Simulation summary

Within PBEsol ΔSCF on r²SCAN+rVV10 geometries, an Al atom (bonded to Cl, and to O of the surface) of intact adsorbed AlCl on hydroxylated α-Al2O3(0001), with 15.3 bridging OH per nm² (coverage 0.73 per nm²) (remark: its lab check passed, but had no case like this; partly dissociated, with a bond stretched by over 18%; its calibration, in a metal, may not carry over) is found to have an Al 2p3/2 binding energy (referenced to the vacuum level of the adsorbate-free surface, calibrated to one measured line) of 77.53 eV.